the reaction Ti(NH3)Br2* → Ti(NH3)Br* + Br* on N/Ti-terminated TiN(100) by RPBE//rev-vdW-DF2 (remark: this method puts whole depositions too far uphill) → reaction energy (each species adsorbed separately) 0.90 eV
reaction iPr-amd* → CH3CH(CH3)NC(CH2)NCH(CH3)CH3* + H* on Si-terminated NiSi2(111), iPr-amd: N,N'-diisopropylacetamidinate by RPBE//rev-vdW-DF2 (remark: not checked against measurements) → reaction energy (each species adsorbed separately) 0.30 eV
the reaction CHCCH* → CHC* + CH* on Rh(111) by RPBE//rev-vdW-DF2 (remark: not checked against measurements) → reaction energy (each species adsorbed separately) 0.04 eV
cleavage of hydrogen from surface-bound SiHF, with SiF and H both staying adsorbed, on tetragonal MoSi2(112) terminated by silicon by optB88-vdW//rev-vdW-DF2 (remark: not checked against measurements; the surface itself rearranges) → reaction energy (each species adsorbed separately) -0.03 eV
otherwise clean silicon(111)-2×2 with adatoms, reaction Br* + H* → HBr(g) (recombinative desorption) at an adatom and the nearest rest atom (Si-Br and Ge-H), 1.54 nm² cell by RPBE//r2SCAN+rVV10 (remark: not checked against measurements) → reaction energy (to the separated products) 1.77 eV, reaction energy (to the adsorbed products, before desorption) 1.74 eV, desorption energy of the gaseous product 0.03 eV
the reaction AlH(Me-amd)* → Al(Me-amd)* + H* on Al/Ir-terminated IrAl(110), Me-amd: N,N'-dimethylacetamidinate by rev-vdW-DF2 (remark: this method puts whole depositions too far uphill; a bond is so stretched that an adsorbate may be little more than its pieces) → reaction energy (each species adsorbed separately) -0.03 eV
organosilica glass (SiCOH) with equimolar CH3 and Si (model composition Si22C22O33H66), reaction Si-O + NH3 → Si-NH2 + H-O of one molecule with one Si-O bond, at one 1.65 Å bond picked for a low transition state and for a low product, with the attacked Si bonded to 3 O and 1 C, and the leaving O to 2 Si at an angle of 128° to the bond by r2SCAN+rVV10 (remark: this method missed its lab check on reaction energies; the glass is a bond-switching model) → reaction energy (from the free gas and the empty glass, negative if favourable) -0.11 eV
H-covered Si(001)-2×1, reaction SiHSiH3(g) + H* → SiH2(SiH3)* (insertion in a surface bond) at a surface Si atom, 2.36 nm² cell by RPBE//r2SCAN+rVV10 (remark: not checked against measurements; a structure isn't fully relaxed) → reaction energy (from the separated reactants to the product) -2.34 eV
elementary step MoONCl3* + H* → MoONCl2* + HCl* on β-Mo2N(001) with mixed Mo/N termination by optB88-vdW//rev-vdW-DF2 (remark: this method puts whole depositions too far uphill) → reaction energy (each species adsorbed separately) 0.52 eV
amorphous Si2N2O with 1.7 NH2, 3.4 OH and 3.4 NH per nm², reaction N-H* + AsH3 → N-AsH2* + H2, 1.18 nm² cell by r2SCAN+rVV10 (remark: not checked against measurements; its edge-sharing tetrahedra may be unusually reactive; one patch of a glass that a learned potential made; the slab has a lower form) → reaction energy (from the separated reactants to the adsorbed products) 0.41 eV, reaction energy (from the separated reactants to the separated products) 0.44 eV, desorption energy of the gaseous product 0.02 eV
the reaction Si3H8* → SiH3SiHSiH3* + H* on Si-terminated C54-TiSi2(111) by r2SCAN+rVV10//rev-vdW-DF2 (remark: not checked against measurements) → reaction energy (each species adsorbed separately) -0.34 eV
the reaction Ta(CH3)3Cl2* + Al(CH3)3* → Al(CH3)3Cl* + Ta(CH3)3Cl* on Al-terminated Al3Ta(110) by optB88-vdW//rev-vdW-DF2 (remark: this method puts whole depositions too far uphill; an adsorbed state has a lower form, perhaps behind a barrier) → reaction energy (each species adsorbed separately) -1.41 eV
amorphous Al2O3 with 7.2 OH per 100 Å² of surface, reaction [C2H5O]* + Hf(NMe2)4 → NMe2* + [C2H5O]Hf(NMe2)3 (Hf(NMe2)4 = tetrakis(dimethylamido)hafnium) at a full inhibitor layer of ethanol (bound by EtOH + OH* → C2H5O* + H2O; 5.4 per nm²), less one molecule per cell,, 1.11 nm² cell by rev-vdW-DF2//r2SCAN+rVV10 (remark: not checked against measurements; one patch of a glass that a learned potential made; the slab has a lower form) → reaction energy (from the separated reactants to the adsorbed products) -0.61 eV
reaction Al(iPr-amd)(C2H5)* → Al(iPr-amd)* + C2H5* on Al/Co-terminated CoAl(110), iPr-amd: N,N'-diisopropylacetamidinate by rev-vdW-DF2 (remark: this method puts whole depositions too far uphill) → reaction energy (each species adsorbed separately) -0.42 eV
hydroxylated (001) surface of monoclinic ZrO2, bearing 7.5 bridging OH groups per square nanometre, reaction O-H* + O-Hf(C5H5)(NMe2)2* → (O)2Hf(C5H5)(NMe2)* + HNMe2 (later ligand exchange; following O-H* + HfCp(NMe2)3 → O-Hf(C5H5)(NMe2)2* + HNMe2; the grafted Hf is bonded to two O and one OH of the surface), 1.07 nm² cell by rev-vdW-DF2//r2SCAN+rVV10 (remark: not checked against measurements) → reaction energy (to the separated products) 0.72 eV, reaction energy (to the separated products, at the best site found) -0.07 eV, reaction energy (to the adsorbed products, before desorption) -0.08 eV, desorption energy of the gaseous product 0.79 eV
AlH3Br* → AlH3* + Br* on Mo(110) by RPBE//rev-vdW-DF2 (remark: this method puts whole depositions too far uphill; a bond is so stretched that an adsorbate may be little more than its pieces) → reaction energy (each species adsorbed separately) -0.36 eV
bare tungsten(110), reaction HfCl4 → HfCl3* + Cl* at a full inhibitor layer of diethyl sulfide (bound by Et2S → C2H5S* + C2H5*; 2.7 per nm²), 1.48 nm² cell by optB88-vdW//r2SCAN+rVV10 (remark: not checked against measurements) → reaction energy (from the separated reactants to the adsorbed products) -0.76 eV
surface reaction Al(C2H5)3I* + TiI3* → Al(C2H5)2I* + Ti(C2H5)I3* on the Al-terminated γ-TiAl(110) surface by rev-vdW-DF2 (remark: this method puts whole depositions too far uphill) → reaction energy (each species adsorbed separately) -0.53 eV
the reaction OH* → H* + O* on Ni/Si-terminated NiSi(010) (axes b < a < c) by rev-vdW-DF2 (remark: not checked against measurements) → reaction energy (each species adsorbed separately) -0.49 eV
H-passivated GaN(0001), reaction H* + H* → H2(g) (recombinative desorption) at two neighbouring top atoms (In-H and Ga-H), H on three top atoms in four, 1.05 nm² cell by RPBE//r2SCAN+rVV10 (remark: not checked against measurements) → reaction energy (to the separated products) 1.00 eV, reaction energy (to the adsorbed products, before desorption) 1.06 eV, desorption energy of the gaseous product -0.06 eV
hydroxylated α-cristobalite SiO2(101) with 4.9 single silanols per nm², reaction O-SiH(NMe2)2* + O → O-SiH(NMe2)(NMeCH2)* + OH (hydrogen abstraction by a radical; following O-H* + SiH(NMe2)3 → O-SiH(NMe2)2* + HNMe2; the grafted Si is bonded to one O of the surface), 1.63 nm² cell by r2SCAN+rVV10 (remark: not checked against measurements) → reaction energy (from the separated reactants to the separated products) -0.62 eV, reaction energy (from the separated reactants to the separated products, at the best site found) -0.67 eV
CH2* → CH* + H* step on the Si-terminated IrSi(011) slab (axes b < a < c) by RPBE//rev-vdW-DF2 (remark: not checked against measurements) → reaction energy (each species adsorbed separately) 0.85 eV
the reaction RuO(cymene)* → RuO* + cymene* on Ru(0001), cymene: p-cymene by rev-vdW-DF2 (remark: this method puts whole depositions too far uphill) → reaction energy (each species adsorbed separately) -0.33 eV
otherwise clean Ge(001)-2×1, with one Sb atom as the first atom's partner in its dimer, reaction Cl* + H* → HCl(g) (recombinative desorption) at neighbouring atoms of two dimers in one row (Ge-Cl and Ge-H), 2.56 nm² cell by HSE06-D3(BJ)//r2SCAN+rVV10 (remark: not checked against measurements) → reaction energy (to the separated products) 2.01 eV